Calculated properties

r²SCAN predicts that a substitutional chlorine impurity (Cl_O) in amorphous In-Ga-Zn-O of composition In:Ga:Zn = 1:2:1 (charge +1, as a chloride ion, with Cl bonded to Ga at 2.27 Å, Zn at 2.32 Å) (remark: a learned potential made the glass) has a wavenumber of the highest harmonic normal mode of the defect in a frozen host of 283 cm^-1 and a Bader charge on that Cl atom of -0.64 e.
r²SCAN predicts that interstitial F in amorphous In-Ga-Zn oxide (In:Ga:Zn = 1:1:4) (charge -1, as a fluoride ion, with F bonded to Zn at 2.07 Å, In at 2.16 Å, Zn at 2.48 Å) (remark: a learned potential made the glass) has a wavenumber of the highest harmonic normal mode of the defect in a frozen host of 355 cm^-1 and a Bader charge on that F atom of -0.80 e.